Simulation summary

formula, case, theory, remark, result
clean Ru(0001) surface, "reaction Ru(chd)(CO)3 → Ru(chd)(CO)2* + CO* (Ru(chd)(CO)3 = tricarbonyl(1,3-cyclohexadiene)ruthenium) at a full inhibitor layer of bis(dimethylamino)dimethylsilane (bound by SiMe2(NMe2)2 → SiC6H17N2* + ½ H2; 1.9 per nm²), 1.57 nm² cell", r2SCAN+rVV10, "not checked against measurements; the inhibitors move aside, over an unknown barrier", reaction energy (from the separated reactants to the adsorbed products) -2.94 eV
amorphous HfO2 with 6.7 OH per 100 Å² of surface, "reaction O-[C4H12NSi]* + Hf(NEtMe)4 → O-Hf(NEtMe)3* + [C4H12NSi]NEtMe (Hf(NEtMe)4 = tetrakis(ethylmethylamido)hafnium) at a full inhibitor layer of bis(dimethylamino)dimethylsilane (bound by SiMe2(NMe2)2 + H* → SiC4H12N* + C2H7N; 1.7 per nm²), less one molecule per cell,, 1.19 nm² cell", r2SCAN+rVV10, not checked against measurements; one patch of a glass that a learned potential made, reaction energy (from the separated reactants to the adsorbed products) -0.57 eV; reaction energy (from the separated reactants to the separated products) -0.25 eV
the reaction SiH4* → SiH3* + H* on Mo(110) precovered with 6.2 Br per nm², 1.12 nm² cell, rev-vdW-DF2, not checked against measurements; an adsorbed state may be short-lived; it may split as it lands, reaction energy (each species adsorbed separately) -0.78 eV
the reaction HCHO* → CH2* + O* on Sc/Si-terminated ScSi(010) (axes c < a < b), -, rev-vdW-DF2, not checked against measurements; the program warned about an electronic state, reaction energy (each species adsorbed separately) -0.63 eV
"Al(C2H5)Cl2(a) → AlCl2(a) + C2H5(a), RhAl(110), Al/Rh termination", -, rev-vdW-DF2, this method puts whole depositions too far uphill, reaction energy (each species adsorbed separately) 0.13 eV
the reaction SiI3CH3* → CH3* + SiI3* on Si-terminated tetragonal MoSi2(112), -, RPBE//rev-vdW-DF2, not checked against measurements, reaction energy (each species adsorbed separately) -1.24 eV
"surface reaction CCC(ads) → C2(ads) + C(ads) on Ru/Si-terminated, CsCl-structured RuSi(110)", -, r2SCAN+rVV10//rev-vdW-DF2, not checked against measurements, reaction energy (each species adsorbed separately) 0.31 eV
"loss of N(CH3)3 from surface-bound AlH2(N(CH3)3), giving AlH2* + N(CH3)3*, on Al/Ni-terminated NiAl(110)", -, optB88-vdW//rev-vdW-DF2, this method puts whole depositions too far uphill, reaction energy (each species adsorbed separately) 0.13 eV
the reaction Al(acac)* → Al* + acac* on Cu(111), acac: acetylacetonate, RPBE//rev-vdW-DF2, this method puts whole depositions too far uphill, reaction energy (each species adsorbed separately) 2.83 eV
reaction Al(C2H5)2(hfac)* → Al(C2H5)2* + hfac* on Al-terminated θ-CuAl2(001), hfac: hexafluoroacetylacetonate, rev-vdW-DF2, this method puts whole depositions too far uphill; the surface itself rearranges, reaction energy (each species adsorbed separately) 0.25 eV
reaction SiCl2OCH(CH2N(CH3)2)(CH3)* → SiClOCH(CH2N(CH3)2)(CH3)* + Cl* on Ni/Si-terminated NiSi(010) (axes b < a < c), -, RPBE//rev-vdW-DF2, not checked against measurements; the surface itself rearranges, reaction energy (each species adsorbed separately) 0.19 eV
otherwise H-terminated 1 ML Ge on Si(001)-(2×1), "reaction PHC(CH3)3* → PH2* + CH2C(CH3)2(g) (β-hydride elimination; the group's β H atom goes to the P atom that bore the alkyl) at the two atoms of one dimer (Ge-PHC(CH3)3 and Ge-H), 2.36 nm² cell", r2SCAN+rVV10, not checked against measurements, "reaction energy (to the separated products) 1.16 eV; reaction energy (to the adsorbed products, before desorption) 0.96 eV; desorption energy of the gaseous product 0.21 eV"
bond scission in SiCl2I* yielding SiClI* + Cl* on Si-terminated TiSi(210) (axes chosen so that b < c < a), -, rev-vdW-DF2, not checked against measurements, reaction energy (each species adsorbed separately) -0.18 eV
dissociation of adsorbed HN(CH3)2 into adsorbed CH3NHCH2 and an adsorbed H atom on Si-terminated MnP-type RhSi(011) (axes b < a < c), -, rev-vdW-DF2, not checked against measurements, reaction energy (each species adsorbed separately) 0.56 eV
methylated amorphous SiO2 with 2.8 Si-CH3/nm² and 1.4 OH/nm² (model of SiOCH), "reaction O-H* + HfCp(NMe2)3 → O-Hf(C5H5)(NMe2)2* + HNMe2 (HfCp(NMe2)3 = (cyclopentadienyl)tris(dimethylamido)hafnium), 1.45 nm² cell", rev-vdW-DF2//r2SCAN+rVV10, not checked against measurements; one patch of a glass that a learned potential made; the slab may have a lower form, reaction energy (from the separated reactants to the adsorbed products) -1.89 eV; reaction energy (from the separated reactants to the separated products) -1.42 eV; desorption energy of the gaseous product 0.47 eV
*WOF3 → *WF3 + *O over W(110), -, RPBE//rev-vdW-DF2, this method puts whole depositions too far uphill, reaction energy (each species adsorbed separately) -0.39 eV
dissociation of adsorbed SiBrCl2 into SiCl2* and Br* on Si-terminated Mo3Si(110), -, r2SCAN+rVV10//rev-vdW-DF2, not checked against measurements, reaction energy (each species adsorbed separately) 0.01 eV
reaction Al(Me-amd)* → Al* + Me-amd* on Al/Ir-terminated IrAl(110), "Me-amd: N,N'-dimethylacetamidinate", rev-vdW-DF2, this method puts whole depositions too far uphill, reaction energy (each species adsorbed separately) 0.90 eV
the reaction CCHCHCO* → CCHCHC* + O* on Ni(111), -, optB88-vdW//rev-vdW-DF2, not checked against measurements, reaction energy (each species adsorbed separately) -0.19 eV
surface reaction IrF6(ads) + H(ads) → IrF5(ads) + HF(ads) on Ir(111), -, RPBE//rev-vdW-DF2, this method puts whole depositions too far uphill, reaction energy (each species adsorbed separately) -0.44 eV
*CH3OH → *CH2OH + *H over Rh(211), -, r2SCAN+rVV10//rev-vdW-DF2, not checked against measurements; the slab's lower magnetic state isn't used, reaction energy (each species adsorbed separately) -0.45 eV
the reaction cyclo[CH(SiH2)CHCHCHCH]* → (Cp)* + SiH2* on Si-terminated NbSi2(10-12), -, r2SCAN+rVV10//rev-vdW-DF2, not checked against measurements, reaction energy (each species adsorbed separately) 0.27 eV
clean Co(0001) surface, "reaction [C2H5O]* + Hf(NMe2)4 → NMe2* + [C2H5O]Hf(NMe2)3 (Hf(NMe2)4 = tetrakis(dimethylamido)hafnium) at a full inhibitor layer of ethanol (bound by EtOH → C2H5O* + ½ H2; 5.4 per nm²), 1.47 nm² cell", r2SCAN+rVV10, not checked against measurements; the separated products may be too high, reaction energy (from the separated reactants to the separated products) 0.48 eV
amorphous Ta2O5 with 4.7 OH per 100 Å² of surface, "reaction O-H* + SiMe2(NMe2)2 → O-SiMe2(NMe2)* + HNMe2 (SiMe2(NMe2)2 = bis(dimethylamino)dimethylsilane), 1.27 nm² cell", rev-vdW-DF2//r2SCAN+rVV10, not checked against measurements; one patch of a glass that a learned potential made; the slab has a lower form, "reaction energy (from the separated reactants to the adsorbed products) -1.82 eV; reaction energy (from the separated reactants to the separated products) -1.18 eV; reaction energy (from the separated reactants to the separated products, with the surface annealed) -1.59 eV; desorption energy of the gaseous product 0.64 eV"
C2H4* → 2 CH2* on N/Ti-terminated TiN(100), -, RPBE//rev-vdW-DF2, not checked against measurements, reaction energy (each species adsorbed separately) 2.26 eV
otherwise clean Si(001)-2×1, "reaction SiHCl* → SiH* + Cl* (decomposition of an adsorbed fragment; the group's Cl moves to a surface Si atom that is two bonds from its site) bridging the two atoms of one dimer (Si and Si), 2.36 nm² cell", RPBE//r2SCAN+rVV10, not checked against measurements, reaction energy 0.15 eV
reaction Ta((CH3)3CN)(N(CH3)2)2(NH3)* → Ta((CH3)3CN)(HN(CH3)2)(N(CH3)2)(NH2)* on N-terminated ε-TaN(10-11), -, RPBE//rev-vdW-DF2, this method puts whole depositions too far uphill, reaction energy (each species adsorbed separately) -0.06 eV
formation of CH3NCH* and an adsorbed hydrogen atom from CH3NCH2* on silicon-terminated C49-type TiSi2(021) (Miller indices for a < c < b), -, rev-vdW-DF2, not checked against measurements, reaction energy (each species adsorbed separately) -0.12 eV
reaction TaH2(Cp)* → TaH2* + (Cp)* on Si-terminated TaSi2(10-12), -, rev-vdW-DF2, this method puts whole depositions too far uphill; the surface itself rearranges, reaction energy (each species adsorbed separately) 1.97 eV
hydroxylated m-ZrO2(-111) with 4.5 bridging OH/nm², "reaction O-H* + butanal → O-(butanal·H)*, 1.33 nm² cell", optB88-vdW//r2SCAN+rVV10, not checked against measurements, reaction energy (from the separated reactants to the adsorbed products) -0.55 eV
the reaction AlBr2* → AlBr* + Br* on Al-terminated Al3Ta(110), -, rev-vdW-DF2, this method puts whole depositions too far uphill; the surface itself rearranges, reaction energy (each species adsorbed separately) 0.45 eV
the reaction SiF2I* → SiFI* + F* on Si-terminated NiSi2(111), -, rev-vdW-DF2, not checked against measurements, reaction energy (each species adsorbed separately) 0.14 eV